Computed values

HZO [Pc], Au at the Hf position, total magnetic moment 1 μB for q = -4 and 0 μB for q = -5, metastable configuration at q = -4
functional: HISS
remark: one charge is never the lowest (negative U); it has rearranged away from the named sites; an unsure charge correction
mass-weighted structural difference ΔQ = (Σ mi ΔR_i²)^½ between charge states -4 and -5: 4.10 amu^½ Å
maximum atomic displacement between charge states -4 and -5: 0.24 angstrom

zincblende aluminum arsenide [F-43m], H in an interstitial position, net magnetization 0 μB (q = +1), 1 μB (q = 0)
functional: hybrid DFT (HSE06)
remark: one charge is never the lowest (negative U)
mass-weighted structural difference ΔQ = (Σ mi ΔR_i²)^½ between charge states +1 and 0: 5.11 amu^½ Å
maximum atomic displacement between charge states +1 and 0: 1.72 angstrom